Simulation summary

formula	symmetry	method	calculated energy band gap [eV]
monoclinic Co3Fe6Ge2Si	C2/m, no. 12	r2SCAN	0.00